Relaxed structures from a DFT study of the reaction Si2H6* + Br* → SiH3SiH2* + HBr* on Si-terminated TaSi2(10-12) precovered with 7.9 Br per nm²

They can include metastable forms and reference structures, such as a clean host or a free molecule. Learned potentials proposed many of the starting structures, and made any amorphous part.

A slab (Br12Si60Ta27), relaxed in rev-vdW-DF2 with the first 45 atoms held:
99
Lattice="14.3049 0 0 -4.6427 10.6756 0 0 0 27.5" pbc="T T F"
Si 10.787 1.638 6
Si 6.519 2.264 6.038
Si -0.298 5.197 6
Si 9.74 5.822 6.038
Si 2.923 8.755 6
Si -1.344 9.381 6.038
Si 13.721 0.529 6.488
Si 2.636 4.087 6.488
Si 5.857 7.646 6.488
Ta 8.317 0.564 6.88
Si 4.068 1.101 6.86
Ta 11.538 4.123 6.88
Si 7.289 4.66 6.86
Ta 0.454 7.681 6.88
Si 10.509 8.218 6.86
Ta 0.257 3.004 7.31
Ta 3.478 6.563 7.31
Ta 6.698 10.121 7.31
Ta 1.67 0.107 7.74
Ta 4.891 3.665 7.74
Ta 8.112 7.224 7.74
Si 9.069 3.049 7.759
Si -2.015 6.607 7.759
Si 1.205 10.166 7.759
Si 12.182 1.921 8.132
Si 1.098 5.48 8.132
Si 4.319 9.038 8.132
Si 6.761 2.045 8.581
Si 2.493 2.671 8.62
Si 9.981 5.604 8.581
Si 5.714 6.229 8.62
Si -1.103 9.162 8.581
Si 8.935 9.788 8.62
Si 9.695 0.936 9.069
Si -1.389 4.494 9.069
Si 1.831 8.053 9.069
Si 0.042 1.508 9.442
Si 3.263 5.067 9.442
Si 6.483 8.625 9.442
Ta 4.291 0.971 9.461
Ta 7.512 4.53 9.461
Ta 10.733 8.088 9.461
Ta 10.536 3.411 9.891
Ta -0.548 6.97 9.891
Ta 2.672 10.528 9.891
Ta 11.954 0.55 10.263
Si 5.054 3.436 10.336
Ta 0.877 4.069 10.327
Si 8.258 6.979 10.304
Si -2.769 10.623 10.348
Ta 4.086 7.641 10.357
Si 8.197 2.337 10.682
Si 11.384 5.862 10.675
Si 0.358 9.396 10.698
Si 12.772 3.084 11.128
Si 4.921 10.212 11.136
Si 2.768 2.467 11.202
Si 5.919 5.963 11.194
Si 9.037 9.523 11.161
Si 1.654 6.629 11.348
Si -2.16 8.505 11.626
Si 5.727 1.347 11.654
Si 8.896 4.893 11.786
Ta 3.515 4.977 11.991
Ta 6.686 8.545 11.976
Ta 0.271 1.446 12.078
Si -0.752 5.537 12.094
Si 10.399 1.903 12.182
Si 2.566 8.998 12.159
Ta 9.761 7.347 12.349
Ta 6.606 3.756 12.406
Ta 3.277 0.246 12.57
Ta 7.986 0.886 12.79
Ta 11.173 4.459 12.817
Si 12.226 0.398 12.856
Ta -0.021 8.067 12.899
Si 0.785 3.974 12.978
Si 4.528 7.368 13.022
Si -3.787 9.785 13.002
Si 7.384 6.373 13.103
Si 4.264 2.793 13.157
Si 1.066 10.348 13.433
Si -2.235 6.788 13.508
Si 8.982 3.135 13.731
Si 12.878 2.723 13.753
Si 5.448 10.212 13.765
Si 2.429 5.139 14.264
Br 1.746 1.569 14.387
Br 6.618 5.075 14.898
Br 9.563 8.677 14.856
Br -1.28 9.408 14.993
Br 0.89 6.784 15.113
Br 6.792 0.561 15.278
Br 4.04 7.805 15.25
Br 11.604 5.518 15.42
Br 6.247 10.265 15.932
Br -1.051 2.43 15.996
Br 9.228 2.996 16.018
Br 3.019 4.298 16.281
